formula, system, theory, remark, "reaction energy before product desorption, relative to the separated reactants [eV]", "reaction energy to the fully separated products, referenced to the separated reactants [eV]", desorption energy E_des of the gas-phase product [eV]
a-HfO₂ (6.7 OH/nm²), "reaction C6H15OSi* + H2O → C6H16OSi + OH* at a full inhibitor layer of butyl(dimethylamino)dimethylsilane (bound by SiMe2(nBu)(NMe2) + H* → SiC6H15* + C2H7N; 2.5 per nm²), 1.19 nm² cell", rev-vdW-DF2//r²SCAN+rVV10, r2SCAN+rVV10 missed its lab check on layers' densities and losses; one patch of a glass that a learned potential made; other bonds change too, -0.43, 0.56, 0.99